{"compound": "ZnLaPO", "space_group": "P4/nmm, No. 129", "system": "(100) facet, 12.0 Å film", "expt.": "bulk ZnLaPO (P4/nmm): band gap = 1.5 eV (approximate)", "method": "HSE", "calculated lowest direct band-gap energy E_dir [eV]": 1.924}
{"compound": "HfCrAs₂", "space_group": "P3̄m1, No. 164", "system": "vanadium at the hafnium position, 1 in 8", "method": "GGA-PBEsol", "near-Fermi-level density of states (DOS, window half-width ≈ 0.4 eV) [states/eV per atom]": 0.509, "spin polarisation near the Fermi level [%]": 0.91, "cell spin magnetic moment [μ_B]": 0.848, "maximum local spin moment [μ_B]": 2.532}
{"compound": "ThCs₂Br₅I", "space_group": "I4mm, No. 107", "system": "point defect Iᵢ×, 36-atom cell, from the pure elements", "method": "GGA-PBEsol", "E_f [eV]": 0.95}
{"compound": "NpS₂", "space_group": "P4/nmm, No. 129", "system": "(001) facet, 22.4 Å film", "method": "DFT-LDA", "remark": "doubtful: it includes the strain energy of another functional's geometry", "surface energy [J/m^2]": 0.78}
{"compound": "BiSc₂O₂", "space_group": "I4/mmm, No. 139", "method": "MACE-MPA-0 (machine-learned potential)", "bulk modulus B0 [GPa]": 73}
{"compound": "WTa₂Zr₂C₅", "space_group": "C2/m, No. 12", "method": "r²SCAN", "V/N [Å³ per atom]": 11.6}
{"compound": "CoHf₂Si₂", "space_group": "C2/m, No. 12", "method": "PET-OMat-S (machine-learned potential)", "formation energy from the elements [eV per atom]": -0.85}
{"compound": "GaNiPtSc", "space_group": "P6̄m2, No. 187", "method": "HSE", "near-Fermi-level density of states (DOS, window half-width ≈ 0.2 eV) [states/eV per atom]": 0.528}
{"compound": "FeB-type ZrGe", "system": "(110) facet, 6.8 Å film", "method": "optB86b-vdW", "E_vac − EF [eV]": 3.82}
{"compound": "GaCaI₃", "space_group": "C2/m, No. 12", "system": "point defect V_Ca×, 30-atom cell, from the pure elements", "method": "GGA-PBEsol", "E_f [eV]": 4.59}
{"compound": "Ti5Se4", "space_group": "I4/m", "system": "(001) surface, 5.1 Å film", "method": "GGA-PBEsol", "E_vac − EF [eV]": 3.68}
{"compound": "M'-type TaGdO₄", "method": "GGA-PBEsol", "maximum local spin moment [μ_B]": 6.870}
{"compound": "SnNb₄Se₈", "space_group": "F4̄3m, No. 216", "method": "PET-OMAD-S (machine-learned potential)", "vL (polycrystal) [km/s]": 3.701, "polycrystalline transverse sound velocity [km/s]": 1.705, "elastic Debye temperature θD [K]": 202.8}
{"compound": "MgCuAgTiS4", "space_group": "I-4", "method": "mBJ", "calculated bandgap [eV]": 1.25}
{"compound": "Hg₂Cd₃STe₄", "space_group": "R3m, No. 160", "method": "PET-OMat-S (machine-learned potential)", "lowest q = 0 optical phonon frequency ν_opt (minus sign if imaginary) [cm^-1]": 17.37}
{"compound": "Mo₃Nb₂", "space_group": "R3̄m, No. 166", "method": "HSEsol", "calculated bandgap [eV]": 0.00}
{"compound": "ScYSi₃Ge₃", "space_group": "C2/m, No. 12", "method": "WC", "remark": "doubtful: it includes the strain energy of another functional's geometry", "formation energy from the elements [eV per atom]": -0.45}
{"compound": "AlPd₄Mg₃", "space_group": "I4/mmm, No. 139", "method": "r²SCAN", "near-Fermi-level density of states (DOS, window half-width ≈ 0.4 eV) [states/eV per atom]": 0.369}
{"compound": "CoMn₂Sb", "space_group": "F4̄3m, No. 216", "system": "(110) facet, 6.3 Å film", "method": "HSE03", "remark": "doubtful", "E_vac − EF [eV]": 4.10}
{"compound": "layered perovskite Sr2RuO4", "space_group": "I4/mmm", "method": "PBEsol+DMFT", "largest paramagnetic-state d-shell local moment at long times [μ_B]": 0.820, "maximum instantaneous local moment of a d shell [μ_B]": 1.728}
{"compound": "GaNbZr", "space_group": "P4/nmm, No. 129", "system": "(100) facet, 3.8 Å film", "method": "HSE", "remark": "doubtful: it includes the strain energy of another functional's geometry", "surface energy [J/m^2]": 2.16}
{"compound": "FeTa₃S₆", "space_group": "P6₃22, No. 182", "system": "point defect Ru_Fe, 1 in 4", "method": "r²SCAN", "remark": "doubtful", "substitution energy E_sub [eV]": -0.81}
{"compound": "GaCoGe", "space_group": "Pnma, No. 62", "system": "point defect Fe_Co, 1 in 8", "method": "HSE", "near-Fermi-level density of states (DOS, window half-width ≈ 0.4 eV) [states/eV per atom]": 0.339}
{"compound": "AgAu₄Ni", "space_group": "P4/mmm, No. 123", "method": "DFT-LDA", "near-Fermi-level density of states (DOS, window half-width ≈ 0.2 eV) [states/eV per atom]": 0.490}
{"compound": "AgCl", "space_group": "R3m, No. 160", "system": "point defect S_Cl (site 2 of 3), 1 in 12", "expt.": "undoped AgCl (Fm-3m): band gap = 3.2 eV (indirect)", "method": "r²SCAN", "calculated maximum gap around the Fermi energy [eV]": 1.286, "calculated occupied-unoccupied gap [eV]": 0.000}
{"compound": "SnS₂", "space_group": "Fd3̄m, No. 227", "expt.": "SnS2 (P-3m1): band gap = 2.22 eV (single crystal, n-type, grown by chlorine vapor transport)", "method": "HSE", "calculated maximum gap around the Fermi energy [eV]": 2.091, "calculated occupied-unoccupied gap [eV]": 2.091}
{"compound": "BaInTaO5", "system": "(110) film, about 11 Å thick (on the ordered crystal's own axes), with Pb for the outermost Ba", "method": "HSE", "VBM depth below vacuum [eV]": 7.25}
{"compound": "MnPd2O6", "space_group": "P-31m", "method": "rVV10", "V/N [Å³ per atom]": 11.4}
{"compound": "Zn₄Pd₄EuSrBa₂", "space_group": "C2/m, No. 12", "method": "MACE-MPA-0 (machine-learned potential)", "bulk modulus B0 [GPa]": 43}
{"compound": "Zn₃RhCa₃", "space_group": "P1̄, No. 2", "system": "point defect La_Ca (8-fold site), 1 in 12", "method": "HSE", "substitution energy E_sub [eV]": -0.54}
{"compound": "SnGe3O8", "space_group": "C2", "system": "Al substituting for Ge (site 2 of 2), 1 in 6", "method": "r²SCAN", "cell spin magnetic moment [μ_B]": 1, "maximum local spin moment [μ_B]": 0.222}
{"compound": "laitakarite (Bi4Se3)", "space_group": "R-3m", "system": "Sc substituting for Bi (6-fold site), 1 in 16", "method": "SCAN0", "remark": "doubtful", "calculated maximum gap around the Fermi energy [eV]": 0.749, "calculated occupied-unoccupied gap [eV]": 0.749}